Simulation summary

Compound; Space group; Case; Theory; Remark; Result
triclinic Na5H7Se4O18; P-1, #2; (010) plane strained biaxially by -1.2%; r2SCAN meta-GGA; -; "longest distance from Na to its first shell of neighbours 2.923 Å; strain normal to the (010) plane 0.877 %"
trigonal copper bismuth lanthanum selenide (CuBi2LaSe5); P3m1, #156; -; PET-OMAD-S (machine-learned potential); doubtful: it includes the strain energy of another functional's geometry; energy of formation -0.66 eV/atom
Y4AgHg2Cd; R-3m; -; r2SCAN+SOC; -; density of states within about 0.2 eV of the Fermi level 0.606 states/eV per atom
hexagonal Tl (elemental thallium); P6_3/mmc, #194; -; DFT (PBE); -; lowest optical phonon at the zone centre (negative if imaginary) 31.66 cm⁻¹